formula & space group & system & method & result & measured \\
\hline
Zr8CN2 & C2/m & (001) surface, 9.7 Å film & r2SCAN & surface energy γ 1.6 J/m² & - \\
HfTiZn2 & Fm-3m & neutral Zn vacancy, 32-atom cell & r2SCAN & mean radial displacement of the defect's first coordination shell (positive outward) -0.105 angstrom; maximum displacement of a host atom from its unrelaxed position 0.195 angstrom & - \\
purple gold (Al$_{2}$Au) & - & (311) slab, d$_{slab}$ = 9.1 Å & vdW-DF2 & computed energy band gap 0.0 eV & bulk Al2Au (Fm-3m): band gap 0 eV (a metal, no gap) \\
monoclinic Mo$_{3}$W$_{3}$TaN$_{7}$ & Cm & neutral Mo-site vacancy (site 3 of 3), periodic cell with 42 atoms & r2SCAN & mean radial displacement of the defect's first coordination shell (positive outward) 0.031 angstrom; maximum displacement of a host atom from its unrelaxed position 0.125 angstrom & - \\